DFT results

* RuCo2Ni3Al6 (I4mm): PBEsol+DMFT maximum PM-phase persistent d-shell moment 0.336 μB, largest equal-time local magnetic moment of any d shell 1.350 μB